Relaxed structures from a DFT study of interstitial Be at the 90° Shockley partial in Si (Fd-3m)

They can include metastable forms and reference structures, such as a clean host or a free molecule. Learned potentials proposed many of the starting structures, and made any amorphous part.

The defect in the dipole's cell (BeSi576, charge +1), relaxed in r2SCAN:
577
Lattice="18.8602 -18.9094 0.0129 21.0645 18.9094 -0.0214 0 0 15.3992" pbc="T T T"
Si 19.646 -16.148 0.019
Si 21.834 -15.347 0.021
Si 15.068 -12.998 0.013
Si 21.738 -12.988 0.015
Si 17.29 -12.204 0.016
Si 23.924 -12.16 0.014
Si 10.546 -9.873 0.014
Si 17.258 -9.838 0.013
Si 23.897 -9.817 0.011
Si 19.483 -9.054 0.013
Si 19.512 -6.693 0.015
Si 26.123 -6.697 0.005
Si 8.261 -5.887 0.009
Si 15.065 -5.9 0.007
Si 21.738 -5.903 0.013
Si 28.335 -5.93 0.025
Si 28.37 -3.586 0.035
Si 15.163 -3.533 0.008
Si 21.836 -3.543 0.019
Si 3.687 -2.759 0.02
Si 17.435 -2.759 0.009
Si 24.065 -2.752 0.016
Si 17.73 -0.408 0.018
Si 1.106 0.4 0.037
Si 19.965 0.398 0.004
Si 20.253 2.749 0.011
Si 34.014 2.702 0.009
Si 7.341 2.791 0.002
Si 13.743 2.894 0.019
Si 29.32 3.408 0.031
Si 22.501 3.545 0.012
Si 36.225 3.547 0
Si 15.952 3.603 0.01
Si 29.357 5.812 0.014
Si 16.016 5.939 0.01
Si 22.615 5.905 0.008
Si 31.604 6.633 -0.005
Si 18.225 6.711 0.005
Si 24.859 6.679 0.011
Si 24.893 9.046 0.005
Si 11.642 9.068 -0.01
Si 18.249 9.059 0.004
Si 13.851 9.825 0.021
Si 20.458 9.849 -0.001
Si 27.129 9.824 0.012
Si 13.831 12.157 0.05
Si 20.426 12.206 -0.005
Si 27.105 12.2 0
Si 22.636 12.994 -0.005
Si 22.541 15.353 -0.008
Si 18.114 16.136 -0.015
Si 30.589 -2.872 0.135
Si 3.363 -0.398 0.085
Si 7.632 0.427 0.072
Si 13.346 0.612 0.266
Si 31.13 -0.637 0.634
Si 11.133 0.616 1.257
Si 33.338 -0.607 1.641
Si 11.718 -3.428 1.807
Si 10.577 2.868 1.762
Si 16.324 -16.146 1.938
Si 18.527 -15.345 1.942
Si 18.421 -12.988 1.938
Si 25.024 -12.958 1.925
Si 13.893 -12.259 1.936
Si 20.629 -12.198 1.937
Si 13.889 -9.866 1.929
Si 20.594 -9.841 1.935
Si 27.185 -9.818 1.91
Si 16.128 -9.066 1.94
Si 29.404 -9.094 1.927
Si 9.43 -9.047 1.941
Si 22.802 -9.042 1.937
Si 29.398 -6.774 1.934
Si 16.161 -6.689 1.944
Si 22.829 -6.69 1.937
Si 9.435 -6.642 1.93
Si 18.406 -5.91 1.941
Si 25.044 -5.908 1.93
Si 11.686 -5.828 1.87
Si 25.129 -3.556 1.937
Si 4.838 -3.538 1.948
Si 18.507 -3.546 1.948
Si 33.748 -2.895 1.919
Si 20.754 -2.753 1.942
Si 14.054 -2.703 1.912
Si 21.007 -0.397 1.939
Si 27.578 -0.427 1.913
Si 23.26 0.399 1.908
Si 37.717 0.404 1.909
Si 23.604 2.746 1.932
Si 4.079 2.76 1.935
Si 16.964 2.753 1.94
Si 32.73 3.381 1.924
Si 19.188 3.546 1.939
Si 25.896 3.506 1.935
Si 6.231 3.608 1.907
Si 12.71 3.731 1.923
Si 32.717 5.796 1.917
Si 19.296 5.903 1.932
Si 25.98 5.877 1.932
Si 12.733 6.039 1.931
Si 14.95 6.738 1.934
Si 21.52 6.698 1.932
Si 8.343 6.769 1.865
Si 28.267 9.023 1.934
Si 14.955 9.065 1.942
Si 21.556 9.059 1.928
Si 23.782 9.845 1.928
Si 17.154 9.85 1.927
Si 17.119 12.195 1.922
Si 23.759 12.211 1.924
Si 19.314 12.989 1.92
Si 25.983 13.005 1.926
Si 19.216 15.341 1.911
Si 21.404 16.143 1.914
Si 21.089 18.503 1.922
Si 31.595 -6.016 2.011
Si 27.345 -2.785 1.964
Si 7.062 -2.709 1.957
Si 14.525 -0.374 2.014
Si 4.49 0.414 2.004
Si 16.742 0.398 1.968
Si 30.378 2.638 2.017
Si 28.248 6.622 1.954
Si 31.574 -3.693 2.07
Si 6.8 -0.341 2.109
Si 29.789 0.333 2.282
Si 11.232 -0.344 3.463
Si 34.261 0.337 3.655
Si 9.47 3.684 3.698
Si 26.087 -9.069 3.842
Si 12.774 -9.036 3.847
Si 12.79 -6.636 3.826
Si 10.659 -2.651 3.755
Si 24.283 -0.401 3.843
Si 36.573 -0.416 3.776
Si 1.108 0.404 3.845
Si 26.504 0.371 3.812
Si 33.986 2.701 3.821
Si 13.682 2.783 3.83
Si 36.21 3.53 3.832
Si 9.449 6.009 3.767
Si 18.237 9.043 3.85
Si 24.91 9.063 3.85
Si 20.416 12.197 3.846
Si 27.149 12.247 3.846
Si 22.625 12.985 3.845
Si 22.522 15.343 3.839
Si 18.111 16.146 3.832
Si 19.648 -16.146 3.867
Si 21.835 -15.343 3.87
Si 15.062 -13.012 3.856
Si 21.732 -12.991 3.863
Si 17.286 -12.215 3.86
Si 23.926 -12.194 3.859
Si 10.546 -9.875 3.862
Si 17.259 -9.849 3.86
Si 23.887 -9.85 3.858
Si 19.484 -9.061 3.86
Si 19.517 -6.7 3.86
Si 26.089 -6.74 3.854
Si 28.304 -6.039 3.855
Si 15.05 -5.873 3.866
Si 21.74 -5.904 3.86
Si 8.324 -5.808 3.864
Si 28.324 -3.733 3.866
Si 34.817 -3.608 3.872
Si 15.121 -3.496 3.874
Si 21.842 -3.548 3.86
Si 8.313 -3.393 3.854
Si 3.661 -2.768 3.863
Si 24.067 -2.757 3.858
Si 17.412 -2.745 3.874
Si 3.34 -0.407 3.869
Si 17.707 -0.394 3.935
Si 13.426 0.425 3.904
Si 19.971 0.399 3.895
Si 26.978 2.7 3.884
Si 20.264 2.751 3.864
Si 7.297 2.892 3.858
Si 22.514 3.545 3.857
Si 15.899 3.55 3.858
Si 29.354 5.818 3.909
Si 15.993 5.902 3.858
Si 22.625 5.909 3.855
Si 31.606 6.63 3.851
Si 18.206 6.69 3.854
Si 24.871 6.689 3.853
Si 11.642 6.774 3.853
Si 11.637 9.094 3.859
Si 13.858 9.813 3.874
Si 20.447 9.839 3.852
Si 27.152 9.854 3.853
Si 13.843 12.135 3.9
Si 16.021 12.958 3.856
Si 30.462 -2.876 4.003
Si 29.318 3.42 3.965
Si 7.709 0.603 4.124
Si 29.899 -0.625 4.49
Si 9.91 0.607 5.127
Si 27.702 -0.611 5.548
Si 10.446 2.852 5.63
Si 11.707 -3.438 5.741
Si 33.429 -0.428 5.689
Si 37.698 0.394 5.702
Si 8.356 6.75 5.717
Si 21.106 18.511 5.74
Si 16.299 -16.156 5.782
Si 18.509 -15.358 5.79
Si 18.411 -12.998 5.789
Si 25.022 -12.943 5.798
Si 13.939 -12.209 5.782
Si 20.62 -12.208 5.789
Si 20.585 -9.851 5.788
Si 13.913 -9.833 5.77
Si 27.192 -9.826 5.763
Si 9.429 -9.052 5.789
Si 22.793 -9.059 5.782
Si 29.399 -9.064 5.795
Si 16.147 -9.05 5.782
Si 9.434 -6.651 5.786
Si 16.177 -6.682 5.781
Si 22.814 -6.711 5.786
Si 29.396 -6.742 5.802
Si 31.603 -6.006 5.83
Si 18.421 -5.907 5.785
Si 25.024 -5.941 5.78
Si 11.679 -5.836 5.764
Si 4.822 -3.554 5.779
Si 25.086 -3.604 5.786
Si 18.528 -3.547 5.786
Si 27.297 -2.894 5.773
Si 20.777 -2.751 5.788
Si 33.705 -2.792 5.774
Si 7.032 -2.711 5.77
Si 14.012 -2.697 5.822
Si 21.06 -0.4 5.804
Si 4.327 0.407 5.818
Si 23.301 0.404 5.793
Si 16.948 2.749 5.789
Si 4.081 2.772 5.782
Si 23.597 2.755 5.789
Si 19.181 3.541 5.783
Si 25.871 3.527 5.79
Si 32.859 3.504 5.78
Si 6.238 3.63 5.801
Si 12.657 3.586 5.758
Si 12.701 5.932 5.766
Si 19.292 5.902 5.78
Si 25.971 5.894 5.785
Si 32.783 5.878 5.771
Si 14.917 6.689 5.782
Si 21.52 6.691 5.779
Si 28.229 6.66 5.807
Si 14.941 9.026 5.791
Si 28.259 9.045 5.786
Si 21.555 9.052 5.775
Si 17.145 9.82 5.775
Si 23.781 9.835 5.775
Si 17.122 12.164 5.769
Si 23.753 12.201 5.768
Si 19.309 12.989 5.768
Si 25.976 12.99 5.769
Si 19.216 15.348 5.761
Si 21.407 16.147 5.764
Si 31.58 -3.683 5.873
Si 6.533 -0.376 5.881
Si 16.574 0.407 5.855
Si 30.632 2.681 5.869
Si 14.255 -0.335 5.952
Si 31.238 0.374 6.101
Si 9.815 -0.375 7.311
Si 10.408 -2.683 7.598
Si 26.793 0.333 7.58
Si 34.509 0.358 7.597
Si 9.465 3.677 7.589
Si 9.439 6 7.644
Si 19.644 -16.148 7.715
Si 21.833 -15.347 7.718
Si 15.07 -12.999 7.712
Si 21.738 -12.988 7.714
Si 17.291 -12.204 7.716
Si 23.924 -12.159 7.713
Si 10.549 -9.87 7.716
Si 17.26 -9.837 7.713
Si 23.898 -9.816 7.711
Si 12.784 -9.056 7.697
Si 19.486 -9.052 7.713
Si 26.106 -9.035 7.688
Si 12.812 -6.67 7.676
Si 19.518 -6.69 7.715
Si 26.126 -6.694 7.704
Si 8.261 -5.887 7.71
Si 15.066 -5.898 7.707
Si 21.746 -5.9 7.713
Si 28.34 -5.929 7.723
Si 28.386 -3.585 7.73
Si 34.806 -3.62 7.683
Si 8.186 -3.513 7.699
Si 15.163 -3.532 7.707
Si 21.851 -3.539 7.716
Si 3.686 -2.759 7.717
Si 17.436 -2.758 7.709
Si 24.087 -2.749 7.71
Si 17.731 -0.407 7.718
Si 24.459 -0.407 7.66
Si 36.725 -0.409 7.661
Si 1.099 0.399 7.72
Si 19.968 0.398 7.703
Si 20.255 2.749 7.71
Si 27.025 2.695 7.676
Si 34.018 2.694 7.703
Si 7.34 2.79 7.702
Si 13.741 2.895 7.72
Si 29.334 3.428 7.734
Si 22.504 3.544 7.711
Si 36.225 3.545 7.699
Si 15.95 3.605 7.71
Si 29.364 5.825 7.717
Si 16.014 5.94 7.711
Si 22.616 5.904 7.707
Si 31.611 6.638 7.697
Si 11.643 6.745 7.686
Si 18.224 6.713 7.705
Si 24.86 6.678 7.711
Si 24.893 9.046 7.705
Si 11.64 9.069 7.695
Si 18.248 9.061 7.704
Si 13.855 9.81 7.713
Si 27.129 9.825 7.713
Si 20.457 9.851 7.699
Si 13.839 12.136 7.73
Si 20.424 12.208 7.694
Si 27.105 12.201 7.7
Si 16.023 12.95 7.685
Si 22.635 12.995 7.694
Si 22.54 15.355 7.69
Si 18.109 16.137 7.685
Si 30.602 -2.86 7.832
Si 3.359 -0.398 7.775
Si 7.632 0.427 7.771
Si 13.343 0.613 7.967
Si 31.144 -0.6 8.267
Si 11.131 0.616 8.959
Si 33.329 -0.589 9.397
Si 11.718 -3.428 9.507
Si 10.575 2.868 9.463
Si 16.329 -16.143 9.636
Si 18.531 -15.342 9.641
Si 18.424 -12.985 9.638
Si 25.023 -12.957 9.625
Si 13.897 -12.259 9.637
Si 20.632 -12.195 9.637
Si 13.891 -9.866 9.629
Si 20.598 -9.838 9.635
Si 27.183 -9.817 9.611
Si 16.13 -9.064 9.639
Si 29.397 -9.088 9.633
Si 9.431 -9.047 9.642
Si 22.806 -9.037 9.637
Si 29.391 -6.767 9.641
Si 16.163 -6.688 9.643
Si 22.836 -6.686 9.638
Si 9.435 -6.642 9.63
Si 18.409 -5.908 9.64
Si 25.053 -5.901 9.632
Si 11.685 -5.828 9.57
Si 4.837 -3.536 9.647
Si 18.513 -3.544 9.645
Si 25.14 -3.549 9.639
Si 33.738 -2.888 9.628
Si 20.763 -2.752 9.636
Si 14.053 -2.703 9.611
Si 21.037 -0.399 9.62
Si 27.621 -0.428 9.644
Si 23.307 0.391 9.574
Si 37.74 0.41 9.596
Si 23.614 2.74 9.624
Si 4.077 2.761 9.634
Si 16.963 2.754 9.639
Si 32.744 3.379 9.624
Si 19.188 3.547 9.636
Si 25.908 3.489 9.621
Si 6.229 3.608 9.606
Si 12.709 3.731 9.624
Si 32.722 5.795 9.619
Si 19.296 5.903 9.631
Si 25.986 5.866 9.625
Si 12.733 6.039 9.633
Si 14.949 6.738 9.635
Si 21.52 6.698 9.63
Si 8.341 6.769 9.565
Si 28.267 9.025 9.636
Si 14.955 9.065 9.643
Si 21.556 9.059 9.627
Si 23.781 9.846 9.626
Si 17.154 9.851 9.628
Si 17.119 12.196 9.622
Si 23.758 12.211 9.623
Si 19.314 12.991 9.62
Si 25.982 13.006 9.625
Si 19.215 15.343 9.611
Si 21.404 16.144 9.612
Si 21.103 18.506 9.614
Si 31.602 -6.062 9.687
Si 31.588 -3.756 9.734
Si 27.359 -2.777 9.657
Si 7.061 -2.708 9.656
Si 14.524 -0.374 9.712
Si 4.485 0.414 9.698
Si 16.74 0.4 9.665
Si 30.396 2.643 9.712
Si 28.249 6.624 9.655
Si 6.796 -0.341 9.807
Si 29.841 0.333 9.964
Si 11.231 -0.344 11.164
Si 34.365 0.348 11.362
Si 9.469 3.685 11.398
Si 12.773 -9.037 11.546
Si 26.099 -9.047 11.543
Si 12.79 -6.637 11.525
Si 10.658 -2.651 11.455
Si 31.376 -0.675 11.513
Si 24.283 -0.398 11.534
Si 36.648 -0.397 11.493
Si 1.112 0.407 11.544
Si 26.503 0.367 11.532
Si 34.001 2.703 11.523
Si 13.682 2.782 11.529
Si 22.517 3.541 11.548
Si 36.22 3.534 11.533
Si 22.626 5.906 11.55
Si 9.449 6.01 11.467
Si 24.873 6.683 11.546
Si 18.238 9.041 11.549
Si 24.91 9.059 11.546
Si 20.416 12.197 11.546
Si 27.148 12.248 11.545
Si 22.625 12.986 11.545
Si 22.523 15.344 11.539
Si 18.119 16.155 11.534
Si 19.651 -16.143 11.568
Si 21.838 -15.339 11.57
Si 15.068 -13.01 11.557
Si 21.737 -12.985 11.563
Si 17.29 -12.212 11.561
Si 23.931 -12.184 11.559
Si 10.546 -9.878 11.562
Si 17.261 -9.847 11.559
Si 23.897 -9.837 11.559
Si 19.486 -9.059 11.559
Si 19.518 -6.699 11.559
Si 26.112 -6.712 11.557
Si 28.328 -5.973 11.564
Si 15.05 -5.873 11.565
Si 21.741 -5.903 11.559
Si 8.323 -5.808 11.563
Si 28.34 -3.642 11.589
Si 34.822 -3.599 11.57
Si 15.123 -3.496 11.572
Si 21.844 -3.546 11.558
Si 8.312 -3.392 11.554
Si 3.661 -2.767 11.563
Si 24.069 -2.755 11.559
Si 17.414 -2.745 11.57
Si 3.342 -0.405 11.569
Si 17.714 -0.395 11.625
Si 13.427 0.424 11.604
Si 19.982 0.396 11.576
Si 20.267 2.749 11.558
Si 26.973 2.696 11.583
Si 7.295 2.893 11.558
Si 15.899 3.552 11.559
Si 29.353 5.813 11.608
Si 15.992 5.905 11.56
Si 31.605 6.625 11.551
Si 18.207 6.689 11.554
Si 11.642 6.776 11.554
Si 11.638 9.097 11.56
Si 13.86 9.815 11.575
Si 20.447 9.839 11.551
Si 27.151 9.855 11.553
Si 13.847 12.137 11.599
Si 16.025 12.964 11.556
Si 30.54 -2.887 11.671
Si 29.312 3.411 11.655
Si 7.706 0.603 11.823
Be 29.512 -0.589 12.562
Si 9.908 0.607 12.825
Si 10.445 2.852 13.33
Si 11.708 -3.439 13.44
Si 27.547 -0.556 13.405
Si 33.433 -0.413 13.368
Si 37.742 0.405 13.422
Si 8.357 6.753 13.416
Si 16.307 -16.152 13.486
Si 18.515 -15.354 13.492
Si 18.414 -12.995 13.489
Si 25.023 -12.941 13.497
Si 13.935 -12.216 13.48
Si 20.622 -12.207 13.489
Si 20.584 -9.851 13.487
Si 13.91 -9.838 13.469
Si 27.194 -9.822 13.462
Si 9.428 -9.054 13.487
Si 16.145 -9.053 13.482
Si 22.792 -9.059 13.482
Si 29.399 -9.056 13.492
Si 9.433 -6.652 13.485
Si 16.175 -6.685 13.48
Si 22.81 -6.714 13.486
Si 29.396 -6.731 13.502
Si 31.606 -6.007 13.534
Si 18.419 -5.909 13.483
Si 25.018 -5.944 13.482
Si 11.679 -5.836 13.463
Si 4.822 -3.553 13.479
Si 25.071 -3.612 13.494
Si 18.525 -3.549 13.483
Si 27.264 -2.862 13.5
Si 20.773 -2.752 13.484
Si 33.713 -2.786 13.471
Si 7.031 -2.71 13.47
Si 14.014 -2.698 13.52
Si 21.047 -0.4 13.495
Si 4.324 0.408 13.522
Si 16.581 0.405 13.549
Si 23.279 0.406 13.481
Si 16.95 2.748 13.487
Si 4.081 2.774 13.483
Si 23.589 2.755 13.486
Si 19.184 3.539 13.479
Si 25.863 3.53 13.487
Si 32.851 3.488 13.476
Si 6.239 3.632 13.501
Si 12.658 3.585 13.456
Si 12.702 5.93 13.464
Si 19.294 5.899 13.479
Si 25.968 5.895 13.482
Si 32.777 5.866 13.471
Si 14.916 6.694 13.485
Si 21.521 6.688 13.476
Si 28.226 6.656 13.505
Si 14.939 9.033 13.497
Si 28.258 9.043 13.484
Si 21.556 9.05 13.474
Si 17.146 9.819 13.475
Si 23.782 9.833 13.472
Si 17.123 12.162 13.468
Si 23.753 12.199 13.467
Si 19.311 12.989 13.469
Si 25.976 12.991 13.469
Si 19.22 15.347 13.46
Si 21.412 16.147 13.466
Si 21.133 18.514 13.454
Si 31.595 -3.687 13.582
Si 6.531 -0.375 13.583
Si 14.26 -0.336 13.65
Si 30.617 2.658 13.555
Si 31.181 0.337 13.825
Si 9.815 -0.375 15.01
Si 10.409 -2.683 15.297
Si 26.628 0.366 15.344
Si 34.523 0.374 15.292
Si 9.465 3.677 15.288
Si 9.441 6.001 15.342
Si 12.781 -9.059 15.396
Si 26.104 -9.036 15.388
Si 12.811 -6.672 15.375
Si 34.814 -3.623 15.377
Si 8.187 -3.513 15.398
Si 24.36 -0.4 15.391
Si 36.734 -0.409 15.355
Si 26.991 2.707 15.389
Si 11.645 6.745 15.382
Si 16.024 12.948 15.381
